Calculated properties

LiCm2RuO6 (P21/c); r2SCAN; quadrupole coupling size (Ru): 17.5 MHz; highest NQR line (Ru): 5.06 MHz
Ti₂NbGa₃ (Cmmm); r2SCAN; reflectance (450 nm): 46 %; reflectance (550 nm): 47 %; reflectance (633 nm): 50 %; reflectance (650 nm): 50 %
MgCd2O3 (Cmc21); r2SCAN; mean Bader charge (Mg): 1.73 e; mean Bader charge (Cd): 1.20 e; mean Bader charge (O): -1.38 e
Sr₂MgSb₂ (Cmc2₁); r2SCAN+rVV10; electron density of states mass: 0.43 m_e; effective density of conduction states at 300 K: 7e+18 per cm³; distance to the next conduction band: 0.96 eV; hole mass: 0.70 m_e; hole density of states mass: 1.2 m_e; effective density of valence states at 300 K: 3.2e+19 per cm³
CaIrAl₆ (P4/mmm), 193Ir nuclear gamma resonance (NGR) spectrum; r2SCAN; isomer shift against Ir metal (Ir): 1.17 mm/s
Ta3CoAl2C (Fd-3m); r2SCAN; field gradient Vzz (Ta): -26.6 ×10²¹ V/m²; field gradient's asymmetry (Ta): 0.20; quadrupole coupling size (Ta): 2038 MHz; highest NQR line (Ta): 435 MHz; field gradient Vzz (Co): -5.50 ×10²¹ V/m²; field gradient's asymmetry (Co): 0.00
LiAgNpCl₆ (P-31c); r2SCAN+U; energy above hull: 0.0 meV/atom; density: 4.14 g/cm³
Sr₃Pd₇Sb₂ (P2/m); r2SCAN; mean Bader basin volume (Sr): 19.0 Å³; mean Bader basin volume (Pd): 23.8 Å³; mean Bader basin volume (Sb): 23.9 Å³
AgMg₂F₅ (Cmcm); r2SCAN; mean electron effective mass: 0.58 electron masses
gallium (Ga) (C2/m); r2SCAN; interband ε2 (3 eV): 9.7; interband ε2 (5 eV): 1.8
Na₄Sr₂SiP₄ (Cc); r2SCAN; energy above hull: 0.0 meV/atom; cohesive energy: 3.20 eV/atom; density: 2.58 g/cm³
BaSrYBiO₆ (F-43m); r2SCAN; mean electron effective mass: 0.50 electron masses
HgZrTeO₆ (P-31c); HSE06; computed least direct gap: 3.11 eV; computed band gap with spin-orbit coupling: 2.85 eV; computed least direct gap with spin-orbit coupling: 3.04 eV
Ag₇Al₂ (P-3m1); r2SCAN; mean Bader basin volume (Ag): 18.2 Å³; mean Bader basin volume (Al): 11.7 Å³
T′-lanthanum cuprate; r2SCAN; electrons per atom (filled shells, La 5d): 1.2; band centre from the valence band top (filled shells, La 5d): -2.33 eV; electrons per atom (filled shells, La 4f): 0.2; band centre from the valence band top (filled shells, La 4f): -1.32 eV; electrons per atom (filled shells, Cu 3d): 9.3; band centre from the valence band top (filled shells, Cu 3d): -2.64 eV
La₄Al₆O₁₅ (C2/c); r2SCAN; elastic constant (C44): 42.8 GPa; elastic constant (C55): 28.8 GPa; elastic constant (C66): 41.7 GPa; elastic constant (C15): -8.6 GPa; elastic constant (C25): -9.3 GPa; elastic constant (C35): -17.7 GPa
KCdAsO₄ (R-3); r2SCAN; electron mass (in the ab plane): 0.38 m_e; electron mass (along c): 0.77 m_e
LiRaPO4 (P31c); r2SCAN; formation energy: -2.89 eV per atom
Al₂AmCl₈ (P2/c); r2SCAN+rVV10 shifted to the HSE06 gap; refractive index at 589 nm (at 3° from a): 1.73; refractive index at 589 nm (nearly perpendicular to the ab plane): 1.76; refractive index at 589 nm (along b): 1.76
Y₂AgAuO₄ (P-6m2); r2SCAN; hole mass (in the ab plane): 0.89 m_e
Rb₄KCuSb₂ (R-3m); r2SCAN+rVV10; mean electron effective mass: 0.22 electron masses
La6N2Se3S (C2/m); r2SCAN; nearest neighbours (La–N): 2.68 Å; nearest neighbours (La–S): 2.87 Å; nearest neighbours (La–Se): 2.98 Å
LaAl₃Br₁₂ (P3₁21); r2SCAN+rVV10; formation energy: -1.50 eV per atom
SrCuAlSi₂ (I-4m2); r2SCAN; states at the Fermi level: 0.17 per eV per atom
La2Au4InSi3 (P-4m2); r2SCAN (remark: metallic, and in good metals electrons carry most of the heat); bulk over shear modulus: 2.77; longitudinal sound speed: 3.94 km/s; transverse sound speed: 1.94 km/s; mean sound speed: 2.18 km/s; Debye temperature: 237 K; minimum lattice thermal conductivity: 0.58 W/(m K)
YbNb(BO3)2 (R-3); r2SCAN; states at the Fermi level: 0.52 per eV per atom
BaLaMg₂Sn₂ (P-3m1); r2SCAN; mean Bader basin volume (Ba): 31.7 Å³; mean Bader basin volume (La): 26.8 Å³; mean Bader basin volume (Mg): 10.3 Å³; mean Bader basin volume (Sn): 54.2 Å³
CrRh5Zn4 (P4/mmm); r2SCAN; volume: 13.3 Å³ per atom
Ta₂Nb₃Au (P4/mmm); r2SCAN; interband ε2 (3 eV): 15; interband ε2 (5 eV): 13
ammonium tetrafluoroaluminate (NH₄AlF₄) (P4₂/mbc); HSE06; computed band gap: 9.45 eV
Gd2Sc2Ge2O (I4/mmm), 155Gd Mössbauer spectrum; r2SCAN; isomer shift against a source in SmPd3 (Gd): 0.50 mm/s; quadrupole coupling (Gd): 1.05 mm/s; field gradient Vzz (Gd): 2.39 ×10²¹ V/m²; field gradient's asymmetry (Gd): 0.00
Sr₂Au₃Ga (Fmmm); r2SCAN; unscreened plasma energy of free electrons: 4.29 eV; least unscreened plasma energy over polarisations: 3.49 eV; lowest plasmon: 8.03 eV; plasmonic quality −ε1/ε2 at 633 nm: 0.64; sunlight absorbed by an opaque piece: 37 %; daylight through a 10 nm film: 39 %